Zr3Si5 in P-62m | MS0 | electronic DOS in a window of about ±0.2 eV centered on the Fermi energy 0.497 states/eV per atom
La4Se3SCl4 in Pm | r2SCAN meta-GGA | frequency of the lowest Γ-point optical mode (negative values denote imaginary frequencies) 55.35 cm^-1 | average ε_∞ 6.146 | static refractive index n(0) averaged over directions 2.479
hafnium indium carbide MAX phase | TM | electronic DOS in a window of about ±0.2 eV centered on the Fermi energy 0.248 states/eV per atom
W3Rh in Immm | DFT (PBEsol) (remark: without LO-TO splitting) | highest Γ-point phonon frequency 217 cm^-1
ordered K0.75Rb0.25F in Cmmm | r²SCAN+D4 (remark: doubtful) | hole effective mass (harmonic mean over directions) 3.187 m_e
Sc6In2CN in Fm-3m | PET-OMAD-S (machine-learned potential) | polycrystalline shear wave velocity 4.103 km/s | Debye temperature (elastic) 516.3 K
zinc-blende Si0.5Ge0.5, +2.4% equibiaxial strain in (110) | MS2 | elastic strain energy 15.30 meV/atom | mean biaxial stress (tension positive) 4.583 GPa
CdSn3Te4 in P4/mmm | DFT (PBEsol) | volume per atom 30.0 A^3/atom